First-principles data

## MgUB$_{2}$O$_{7}$ in Pbcm
DFT (r2SCAN) results
ε$_{s}$: 6.8

## Nb$_{7}$Mo$_{2}$Pd in R-3m, wavelength: 633, thickness: 10
r²SCAN, for the best-conducting or the mean polarisation results
lowest plasmon resonance energy (max-conductivity or avg. polarization): 11.36 eV

## Ni$_{4}$PdInP in P4/mmm
DFT (r2SCAN) results
atomic volume: 12.8 Å³/atom

## KSrIrH$_{6}$ in F-43m
DFT (r2SCAN) results
mass per unit volume: 4.65 g cm⁻³
ΔE vs. competing phases: -40 meV/atom
crystal binding energy relative to isolated atoms: 3.28 eV/atom

## SrCaPb$_{2}$S$_{4}$ in P2$_{1}$/m
DFT (r2SCAN) results
mass per unit volume: 5.34 g cm⁻³
ΔE vs. competing phases: 16 meV/atom
crystal binding energy relative to isolated atoms: 4.22 eV/atom

## Ra2Pt in R-3m
DFT-PBEsol results
logarithmic average phonon frequency ω$_{log}$: 5.3 meV
λ⟨ω²⟩: 6 meV²

## BaHgSbF in P4/nmm
r²SCAN+rVV10 results
net magnetization: 0.00 Bohr magnetons per atom

## Li$_{2}$MgB$_{2}$ in P-6m2
DFT (r2SCAN) results
mass per unit volume: 1.46 g cm⁻³
ΔE vs. competing phases: 50 meV/atom
crystal binding energy relative to isolated atoms: 3.58 eV/atom
density of states at the Fermi level: 0.21 per eV per atom

## K4ZnBi2 in R-3m
r²SCAN+rVV10 results
mass per unit volume: 3.47 g cm⁻³
ΔE vs. competing phases: 12 meV/atom
crystal binding energy relative to isolated atoms: 1.95 eV/atom

## Li$_{3}$Y(BO$_{3}$)$_{2}$ in P2$_{1}$/c
DFT (r2SCAN) results
formation energy: -2.79 eV/atom

## LiPt2In in I4/mmm
phonons alone in r²SCAN, at 300 K results
electron mean free path λ at 300 K (r2SCAN): 26.5 nm

## Ca2AuAs in Fm-3m
hybrid DFT (HSE06) results
theoretical E$_{g}$^dir: 0.38 eV

## CsNaCd3O4 in Cm
hybrid DFT (HSE06) results
theoretical E$_{g}$^dir: 1.98 eV
mass per unit volume: 5.83 g cm⁻³
ΔE vs. competing phases: -5 meV/atom

## Cs2NaPtH5 in P4/mmm
hybrid DFT (HSE06) results
theoretical E$_{g}$^dir: 2.56 eV

## CsCdIBr$_{2}$ in P4/mmm
r²SCAN+rVV10 results
atomic volume: 35.9 Å³/atom

## Ir$_{3}$Zn$_{2}$Ge in P4/nmm
DFT (r2SCAN) results
net magnetization: 0.00 Bohr magnetons per atom